Calculated properties

| formula | system | theory | remark | net s spin on the atom (in its PAW sphere) [electrons] | net p spin on the atom (in its PAW sphere) [electrons] | net d spin on the atom (in its PAW sphere) [electrons] |
|---|---|---|---|---|---|---|
| reduced-density amorphous InGaZnO<sub>4</sub> (ρ = 5.24 g cm⁻³) | Zn atom (neighbours O at 1.87, 1.88 and 1.94 Å; nearest metal Ga at 2.68 Å; 2.35 Å from the defect) at an O vacancy (charge +1; the missing O was bonded to 1 In, 1 Ga and 1 Zn; nearest metals Ga at 1.6 Å, Zn at 2.4 Å, In at 3.3 Å, Zn at 3.3 Å and Zn at 3.4 Å) | HSE06 on r2SCAN geometries | a learned potential made the glass; this form is never the stable one in HSE06 | 0.003 | 0.010 | 0.011 |